Calculated properties

Task: estimate the LDA result for Hg substituting for In (next to 5 In and 6 Pd) in PdIn in C2/m (1 in 15).
Answer: near-Fermi-level density of states (DOS, window half-width ≈ 0.4 eV) 0.377 states/eV per atom

Task: estimate the PBEsol result for Cr substituting for W in WIrO4 in Cmmm (1 in 4).
Answer: substitution energy -0.2 eV

Q: What does r2SCAN give for monoclinic CsTlF2 in C2/m, #12?
A: The calculated min. direct gap is 4.251 eV.

Q: What does PBEsol give for hexagonal HfMoN2 in P-6m2, #187?
A: The K0 is 313 GPa.

Task: estimate the PBEsol result for cubic Hf12CoPt3 in Fm-3, #202.
Answer: formation energy -0.4 eV atom⁻¹

Q: What does LDA give for a (100)-oriented surface of tetragonal lanthanum diantimonide in P4/nmm, #129 (film 9.0 angstroms in thickness) (remark: doubtful: it includes the strain energy of another functional's geometry)?
A: The surface energy per unit area is 0.7 J m⁻².

Task: estimate the WC result for a substitutional In impurity at the Mg site (In_Mg) in orthorhombic BaMgAg in Pnma, #62 (substitution level 1/8) (remark: doubtful: it includes the strain energy of another functional's geometry).
Answer: substitution energy -0.5 eV

Q: What does PBEsol give for a (100)-oriented surface of tetragonal HfPt8 in I4/mmm, #139 (film 12.6 angstroms in thickness)?
A: The work function Φ is 5.3 eV.

Q: What does r2SCAN give for In substituting for Sn in La3Ag4Sn2Ge2 in C2/m (1 in 6)?
A: The substitution energy is 0.4 eV.

Task: estimate the LDA result for tetragonal CrGeO4 in I4_1md, #109.
Answer: near-Fermi-level density of states (DOS, window half-width ≈ 0.4 eV) 0.209 states/eV per atom, spin polarisation in the vicinity of the Fermi level 97.91 % and maximum spin magnetic moment on a single atom 1.951 μ_B

Q: What does rev-vdW-DF2 give for a substitutional Se impurity at the P site (Se_P) in monoclinic K2NaInP2 in C2/c, #15 (substitution level 1/8) (remark: doubtful: it includes the strain energy of another functional's geometry)?
A: The substitution energy is -0.6 eV.

Q: What does PBEsol give for ErAuPb in F-43m?
A: The near-Fermi-level density of states (DOS, window half-width ≈ 0.4 eV) is 1.907 states/eV per atom, the spin polarisation in the vicinity of the Fermi level is -81.59 % and the maximum spin magnetic moment on a single atom is 2.548 μ_B.

Q: What does optB88-vdW give for cubic La4Sn3 in I-43d, #220 (remark: doubtful: it includes the strain energy of another functional's geometry)?
A: The formation energy is -0.8 eV atom⁻¹.

Q: What does r²SCAN+SOC give for a neutral Ge vacancy (V_Ge) (next to 1 Ge, 2 Rh and 2 Ru) in tetragonal La2Ru3RhGe4 in P-4m2, #115 (30 atoms per supercell, pure elements as reference) (remark: doubtful: it includes the strain energy of another functional's geometry)?
A: The formation enthalpy is 3.8 eV.

Q: What does HSE06 give for a neutral Al-on-In antisite in La6In2Al in P31m (27-atom cell, from the pure elements) (remark: doubtful: it includes the strain energy of another functional's geometry)?
A: The formation enthalpy is 0.3 eV.

Task: estimate the PBEsol+DMFT result for a (110)-oriented surface of tetragonal Mn4Fe2PtNi3 in P4mm, #99 (film 4.0 angstroms in thickness).
Answer: maximum long-time d-shell magnetic moment in the paramagnetic phase 3.925 μ_B and highest instantaneous on-site magnetic moment of the d electrons 4.007 μ_B

Task: estimate the LDA result for tetragonal MnNiN2 in I-42d, #122.
Answer: near-Fermi-level density of states (DOS, window half-width ≈ 0.4 eV) 0.707 states/eV per atom

Q: What does HSE06 give for the (110) surface of KTlSe3 in Cmc21 (18.0 Å film)?
A: The mean distance to the closest neighbouring atom is 2.727 Å, the film thickness measured between the outermost atomic centers is 17.37 Å and the minimum interatomic distance is 2.350 Å.

Task: estimate the PBEsol result for a neutral Ag vacancy (V_Ag) in monoclinic YAgSnTe3 in P2_1/m, #11 (24 atoms per supercell, pure elements as reference).
Answer: formation enthalpy 0.8 eV

Task: estimate the HSE06 result for neutral In on the Au site (In_Au) (next to 4 Ag and 4 In) in trigonal Au3Ag2In4 in P3m1, #156 (36 atoms per supercell, pure elements as reference) (remark: doubtful: it includes the strain energy of another functional's geometry).
Answer: formation enthalpy 0.4 eV

Q: What does PBEsol give for a substitutional N impurity at the O site (N_O) (site 1 of 5) in orthorhombic Sr4Ti4O11 in Pmm2, #25 (substitution level 1/22)?
A: The substitution energy is 3.2 eV.

Q: What does PBEsol give for the (11-20) surface of CaMgAu4In2 in R-3m (11.9 Å film)?
A: The surface energy per unit area is 0.8 J m⁻².

Task: estimate the PBEsol result for monoclinic ZrTi2Pt2NiGe3 in Cm, #8.
Answer: longitudinal acoustic velocity (polycrystalline average) 5.234 km s⁻¹, transverse acoustic velocity vT in polycrystalline form 2.751 km s⁻¹ and θD from elastic constants 355.6 K

Q: What does HSE06+D3 give for monoclinic Ga2TeS in C2/m, #12?
A: The me* is 0.30 mₑ.